Compound, Space group, System, Theory, Lowest Γ-point phonon frequency excluding acoustic modes (imaginary reported as negative) [1/cm]
HfO6SnSr2, C2/m, -, DFT (LDA), 73.49
AsB2N, P-4m2, cell parameters taken from B2NP, PW91, 308.7
AsGa2P, Cm, -, DFT (PBE), 65.02
Sb2Te3, R-3m, +4.5% uniaxial strain along [11-20], PBE+D3(BJ), 51.58
3R-tungsten disulphide, R3m, "(10-10)-plane biaxial strain: +2%, cell clamped out of plane", SevenNet-l3i5+D3(BJ) (machine-learned potential), 240.9
O6TeW, P4/mmm, -, SevenNet-0 (machine-learned potential), -108.0
BiS3Sb, R3m, -, PBE+D3, 51.01
SeTe3W2, P3m1, (0001) plane strained biaxially by +3.6%, optB88-vdW, 18.27